First-principles data

Formula & Case & Method & Remark & Lowest formation energy plus long-range migration barrier (charge +1) [eV] \\
\hline
interstitial H in amorphous In-Ga-Zn oxide (In:Ga:Zn = 3:1:2) & 168-atom sample no. 5, Fermi level at the conduction band minimum, against ½H2 & HSE06 hybrid DFT & a learned potential made the glass; the activation energy is too high, to judge by measurements; the highest saddle's energy is only estimated & 0.10 \\
H interstitial in low-density amorphous InGaZnO$_4$ (4.75 g/cm³) & N = 168 atoms, sample 6, E$_F$ − E$_{CBM}$ = 0, with respect to ½H$_2$ & r2SCAN meta-GGA & a learned potential made the glass; the activation energy is too high, to judge by measurements & 0.33 \\
H interstitial in amorphous Ga$_2$O$_3$ & N = 180 atoms, sample 3, E$_F$ − E$_{CBM}$ = 0, with respect to ½H$_2$ & r2SCAN meta-GGA & a learned potential made the glass; the activation energy is too high, to judge by measurements & 0.93 \\
interstitial H in amorphous In-Zn oxide (In:Zn = 1:2) & 156-atom sample no. 7, Fermi level at the conduction band minimum, against ½H2 & HISS & a learned potential made the glass; the activation energy is too high, to judge by measurements; a lower path may be missing & 0.41 \\